First-principles data

[DFT (PBE)] lead tin fluoride (Pb3SnF10) (space group Pmmm): hole mass (harmonic mean over directions) = 1.691 m_e